With r2SCAN, we obtain for the Fe-Ni-Pd compound FeNi2Pd8 [#12] a Vzz at the Fe nucleus of -1.89 ×10²¹ V/m², a Fe quadrupolar asymmetry parameter ηQ of 0.99, a Vzz at the Ni nucleus of 1.86 ×10²¹ V/m², a Ni quadrupolar asymmetry parameter ηQ of 0.01, a magnitude of CQ(Ni) of 7.28 MHz and a highest NQR transition frequency for Ni of 3.64 MHz. Calculations on Y3RhIr2Sn3 [P-62m] with r2SCAN yield a Vzz at the Ir nucleus of 44.8 ×10²¹ V/m² and an Ir quadrupolar asymmetry parameter ηQ of 0.00.